Computed values

Crystal  Symmetry  Case  Theory  Remark  (2+/0) CTL above the VBM [eV]  (2+/0) CTL below the CBM [eV]
Y$_{3}$CuSiS$_{7}$  P6$_{3}$  sulfur vacancy ($\mathrm{V_{S}}$), site 6c at 0.11 0.58 0.74  r²SCAN with HSE06 band edges  further charges may be stable  1.31  1.44